Computed values

TaPdCu4 (F-43m), neutral Pd-on-Ta antisite, 24-atom cell by optB88-vdW -> N(E) within ~0.4 eV of E$_F$ 0.458 states/eV per atom
Y$_2$Pt$_3$PdGa$_4$ (#21), Ge$_\text{Ga}$ (site 2 of 3), 1/12 substitution by r2SCAN+rVV10 -> N(E) within ~0.4 eV of E$_F$ 0.477 states/eV per atom
Y$_2$CuTe (#11), Cd$_\text{Cu}$, 1/8 substitution by BLYP -> N(E) within ~0.4 eV of E$_F$ 0.782 states/eV per atom
L12 Ni$_3$Ge by PBEsol (remark: doubtful: the average over energy may be far from the value at the Fermi level itself, and can even change the other way) -> N(E) within ~0.4 eV of E$_F$ 0.676 states/eV per atom
Sc$_3$Te$_2$S$_2$ (#2), Br$_\text{S}$, 1/10 substitution by r2SCAN -> N(E) within ~0.4 eV of E$_F$ 0.376 states/eV per atom
SnSi3 (P3m1), neutral Si vacancy (site 6 of 6), 32-atom cell by HSE06 -> N(E) within ~0.4 eV of E$_F$ 0.155 states/eV per atom
TiAlN$_2$ (#122), Zn$_\text{Al}$, 1/8 substitution by HISS+SOC (remark: doubtful: the cells may differ in a second way, such as a distortion that only some of them made, so their differences needn't come from the stated change) -> N(E) within ~0.4 eV of E$_F$ 0.186 states/eV per atom
Nb$_3$AlC (#63) by PBEsol -> N(E) within ~0.4 eV of E$_F$ 0.465 states/eV per atom
Nb$_2$WS$_4$Se$_2$, P$_\text{Se}$ in a sheet, 1/8 substitution by PBEsol -> N(E) within ~0.4 eV of E$_F$ 0.581 states/eV per atom
InGa$_5$N$_5$Sb (#156), V$_\text{Ga}$ (q = 0) (site 2 of 5), 36-atom supercell by PBEsol -> N(E) within ~0.4 eV of E$_F$ 0.123 states/eV per atom
Co$_5$NiS$_8$ (#119), V$_\text{Co}$ (q = 0) (6-fold site), 28-atom supercell by r2SCAN+rVV10 -> N(E) within ~0.4 eV of E$_F$ 0.565 states/eV per atom
PdNiIn$_2$ (#225), V$_\text{Ni}$ (q = 0), 32-atom supercell by HSE06 -> N(E) within ~0.4 eV of E$_F$ 0.312 states/eV per atom
Ni$_7$Zn (#225), Co$_\text{Ni}$ (next to 12 Ni), 1/28 substitution by BEEF-vdW -> N(E) within ~0.4 eV of E$_F$ 1.282 states/eV per atom, spin polarization near E$_F$ -53.14 %, total spin moment per cell 14.55 Bohr magnetons, maximum local spin moment 1.770 Bohr magnetons
NbRuCu (I4mm), Ta substituting for Nb, 1 in 9 by r2SCAN -> N(E) within ~0.4 eV of E$_F$ 0.619 states/eV per atom
ScZrSi (#129), Zr$_\text{Sc}$ (q = 0), 24-atom supercell by PBEsol -> N(E) within ~0.4 eV of E$_F$ 0.824 states/eV per atom
WPt$_3$ (#139) by SOGGA -> N(E) within ~0.4 eV of E$_F$ 0.655 states/eV per atom